First-principles data

| Formula | Symmetry | System | Functional | Remark | Thermopower at 600 K for a doping level of 1e+18 cm⁻³ [μV/K] | Thermopower at 600 K for a doping level of 1e+19 cm⁻³ [μV/K] | Thermopower at 600 K for a doping level of 1e+20 cm⁻³ [μV/K] | Thermopower at 600 K for a doping level of 1e+21 cm⁻³ [μV/K] |
|---|---|---|---|---|---|---|---|---|
| SrCa3O4 | Pm-3m, cubic | n-type carriers | HSE06 + SOC | - | -616 | -418 | -226 | -74 |
| BaAg2TiS4 | I222, orthorhombic | n-type carriers | r2SCAN + SOC | The undoped crystal's own electrons and holes change the coefficient by 10 μV/K or more up to 10¹⁸ per cm³ at 600 K and up to 10¹⁹ at 900 K, and the second set's often at heavier doping and lower temperature too. Those values, of which some even have their sign reversed, hang on the gap, and on giving electrons and holes the same relaxation time. r2SCAN usually makes a gap too narrow. HSE06 gives these bands a gap of 1.25 eV | -474 | -445 | -257 | -113 |
| silver hexafluorotantalate (AgTaF6) | R-3, rhombohedral | n-type carriers | HSE06 + SOC | The electrons are so heavy that they may hop rather than move in bands, which the calculation assumes | -822 | -623 | -425 | -226 |
| BaSr5Te6 | C2/m, monoclinic | n-type carriers | HSE06 + SOC | - | -569 | -371 | -183 | -50 |
| BPSe4 | I-4, tetragonal | n-type carriers | HSE06 + SOC | - | -582 | -385 | -194 | -53 |
| elpasolite Rb2KGaF6 | Fm-3m | holes | r2SCAN + SOC | The holes are so heavy that they may hop rather than move in bands, which the calculation assumes | 897 | 699 | 500 | 301 |
| BaSrCaSeO6 | F-43m | holes | HSE06 + SOC | - | 821 | 622 | 424 | 228 |
| SrAu2SnSe4 | I222, orthorhombic | n-type carriers | r2SCAN + SOC | The undoped crystal's own electrons and holes change the coefficient by 10 μV/K or more up to 10¹⁸ per cm³ at 900 K, and the second set's often at heavier doping and lower temperature too. Those values hang on the gap, and on giving electrons and holes the same relaxation time. r2SCAN usually makes a gap too narrow. HSE06 gives these bands a gap of 1.28 eV | -570 | -377 | -212 | -96 |
| potassium tetrafluorobromate (KBrF4) | I4/mcm, tetragonal | p-type carriers | HSE06 + SOC | The holes are so heavy that they may hop rather than move in bands, which the calculation assumes | 852 | 654 | 455 | 252 |
| Ti3GeO8 | C222, orthorhombic | n-type carriers | r2SCAN + SOC | - | -658 | -460 | -264 | -85 |
| scheelite-type potassium perrhenate | - | n-type carriers | r2SCAN + SOC | - | -748 | -550 | -353 | -170 |
| Sr4Hf3O10 | I4/mmm, tetragonal | p-type carriers | HSE06 + SOC | - | 766 | 568 | 373 | 195 |